First-principles data

Ba2La(CO3)3F (space group P21/m) / r²SCAN / formation energy -2.6 eV per atom
intermetallic MgMo5Zn4Ga10 (space group I4/m) / r²SCAN / formation energy -0.1 eV per atom